First-principles data

Nb2GaC MAX phase in P63/mmc by DFT (PBEsol) → mean density of states in a window of roughly ±0.4 eV centred on E_F 0.421 states/eV per atom
TaNb5C3N3 in No. 189, 2 + 2 superlattice by rSCAN → mean density of states in a window of roughly ±0.4 eV centred on E_F 0.371 states/eV per atom